First-principles data

Formula; Case; Theory; Remark; Result
Al adatom on free-standing monolayer 2H-WSe₂; -; DFT-HSE06; such sites, shapes and spins missed their lab check; "vertical height of Al above the outermost atomic layer of the monolayer, charge state 0 2.04 Å; Bader (QTAIM) charge of the Al atom, q = 0 0.69 e; total magnetic moment (spin only) in charge state -1 0.0 Bohr magnetons; dNN(Al–Se), q = -1 2.63 Å; vertical height of Al above the outermost atomic layer of the monolayer, charge state -1 1.85 Å; Bader (QTAIM) charge of the Al atom, q = -1 0.82 e"
bare Si(100) p(2×2) surface with tilted dimers; "C atom (in CH3; bonded to 3 H, and to Si of the surface) of reacted AlMe3 (split into C2H6Al (on Si) and CH3 (on Si)), at a coverage of 0.85/nm²"; r2SCAN ΔSCF on r2SCAN+rVV10 geometries; "its lab check passed, but had no case like this; other products may be lower"; carbon 1s ionisation energy referred to the adsorbate-free surface's vacuum level after calibration against a single measured line 288.92 eV
hydroxyl-covered (0001) face of alpha-Al₂O₃ bearing 15.3 bridged OH groups per square nanometre; "Al atom (in CH4AlO; bonded to O and C, and to 2 O of the surface) of the adsorbed product of the step O-AlMe2* + H2O → O-AlMe(OH)* + CH4 (earlier: AlMe3 monomer binds at O-H and loses Me as CH4), at a coverage of 0.73/nm²"; r2SCAN+rVV10; the product may have lower forms; "interatomic distance between bonded Al and O atoms 1.78 Å; interatomic distance between bonded Al and C atoms 1.97 Å; shortest Al–O bond length to the surface 1.77 Å; maximum Al–O bond distance to the substrate 1.91 Å; vertical distance above the highest heavy atom of the adsorbate-free surface 1.3 Å"
hydroxylated (-111) surface of monoclinic ZrO₂, with 4.5 bridging OH groups per nm²; "reaction C2H5O* → C2H4 + O* + H* at a full inhibitor layer of ethanol (bound by EtOH + OH* → C2H5O* + H2O; 4.5 per nm²), 1.33 nm² periodic slab model"; optB88-vdW//r2SCAN+rVV10; r2SCAN+rVV10 missed its lab check on layers' densities and losses; "activation energy barrier 1.70 eV; E_rxn, adsorbed final state 0.93 eV; ΔE_rxn to the separated products 1.33 eV; product desorption energy 0.40 eV"
amorphous multicomponent oxide with In, Ga and Zn cations in a mole ratio of 2:3:1; "13 O atoms (those within 4 Å of the defect) at interstitial H (charge -1; as H on metal; nearest metals Zn at 1.6 Å, Ga at 1.9 Å, Zn at 2.3 Å, Ga at 2.8 Å and Ga at 3.0 Å)"; DFT-r2SCAN; "not checked against measurements; a learned potential made the glass; usually not the lowest form at this charge; without the cell's charged background, about 0.2 eV higher per unit of positive charge"; mean initial-state O 1s core-level shift (CLS) in binding energy vs. the same atoms without the defect -0.22 eV
amidinate ligand loss Al(Me-amd)(CH₃)₂* → Al(CH₃)₂* + Me-amd* on mixed Al/Ir-terminated IrAl(110); Me-amd: N,N'-dimethylacetamidinate; RPBE//rev-vdW-DF2; this method puts whole depositions too far uphill; reaction energy with each species adsorbed separately -0.15 eV
anatase (TiO₂); strontium substituting for titanium, chemical potentials referenced to the elemental phases; rev-vdW-DF2 with HSE06 band edges; "not converged with the cell's size; not checked against measurements"; "formation energy for EF in the middle of the band gap 5.88 eV; equilibrium charge state for a mid-gap Fermi level -2 e"
the gas-phase abstraction InF3 + CH3 → InF2 + CH3F; -; ωB97X-D3(BJ); -; "ΔS of reaction at 1 bar and 298 K 9.3 J/(mol K); zero-point energy correction to the reaction enthalpy 19.6 kJ/mol"
the reaction Zn(C2H5)Cl* → ZnCl* + C2H5* on Mo(110); -; r2SCAN+rVV10//rev-vdW-DF2; "the same calculation in rev-vdW-DF2 missed its lab check; only an estimate, as no saddle converged; a reactant or product has no intact minimum"; ETS − E(gas-phase reactant) -0.47 eV
low-density a-InGaZnO₄ model with ρ = 5.24 g·cm⁻³; "O atom (bonded to 1 In and 3 Zn; 3.17 Å from the defect) at an O vacancy holding one H (charge -1; as H on metal; the missing O was bonded to 2 Ga and 1 Zn; nearest metals Ga at 2.0 Å, Ga at 2.2 Å, In at 2.6 Å, Zn at 2.6 Å and Ga at 3.3 Å)"; DFT-r2SCAN; "not checked against measurements; a learned potential made the glass; it may ionize in a larger cell; metals trap two of the electrons, and in HSE06 such forms are almost never as stable as charge +1; without the cell's charged background, about 0.2 eV higher per unit of positive charge; with the core hole its sign may differ"; "O 1s binding energy shift without final-state effects, relative to the O average in the defect-free film 0.38 eV; O 1s binding energy shift without final-state effects, relative to the same atom in the absence of the defect -0.14 eV"
surface reaction SiHF₂_ads → SiHF_ads + F_ads on single-crystal Ru(0001); -; RPBE//rev-vdW-DF2; "not checked against measurements; a bond is so stretched that an adsorbate may be little more than its pieces"; reaction energy with each species adsorbed separately 0.98 eV
reaction SiF(NH₂)₂(NHSiH₃) + H₃PO₄ → SiH₃(NH₂) + SiF(NH₂)₂(OP(O)(OH)₂) in water; purely implicit solvation in pure water, undissociated molecules at 1 M; ωB97M-V/C-PCM//B3LYP-D4; checked against only a few measurements; free energy of reaction ΔGr (T = 25 °C) -34.5 kJ/mol